Computed values

## a single Cu adatom on 4H-SiC(0001), with one H on each top Si atom
transition-state theory on r²SCAN+rVV10 results
remark: this method missed its lab check on barriers; only a scale, as the barrier is under 3 kT
hop frequency per pathway in the easiest direction at 25 °C: 1.8e+11 s⁻¹
hop frequency per pathway in the easiest direction at 100 °C: 2.7e+11 s⁻¹
hop frequency per pathway in the easiest direction at 250 °C: 4.3e+11 s⁻¹
hop frequency per pathway in the easiest direction at 400 °C: 5.5e+11 s⁻¹

## amorphous In-Ga-Zn oxide (In:Ga:Zn = 2:1:1), O atom (bonded to 2 In and 1 Zn; to 2 In, 1 Ga and 1 Zn without the defect; 2.59 Å from the defect) at interstitial H (charge +1; as a hydroxyl; nearest metals Ga at 2.5 Å, In at 2.7 Å, In at 3.0 Å, In at 3.3 Å and Zn at 3.5 Å)
r2SCAN meta-GGA results
remark: such values missed their lab check; a learned potential made the glass
¹⁷O quadrupole coupling constant (C_Q): 4.02 MHz
quadrupole asymmetry parameter η: 0.26

## amorphous InGaZnO₄ quenched at 3 K/ps, Ga atom (bonded to 4 O; 3.03 Å from the defect) at an O vacancy holding one H (charge +1; as H on metal; the missing O was bonded to 2 Ga and 1 Zn; nearest metals Ga at 1.8 Å, Ga at 2.0 Å, Zn at 2.7 Å, Zn at 2.9 Å and Zn at 3.2 Å)
LAK on r²SCAN geometries results
remark: such values missed their lab check; a learned potential made the glass
⁷¹Ga quadrupole coupling constant (C_Q): -19.8 MHz

## monoclinic hafnium oxide, (Sn_Hf–Oᵢ) defect complex, charge state +2, C1 symmetry
r2SCAN meta-GGA results
shortest O–O bond length at the defect: 1.449 Å
net spin magnetic moment: 0 Bohr magnetons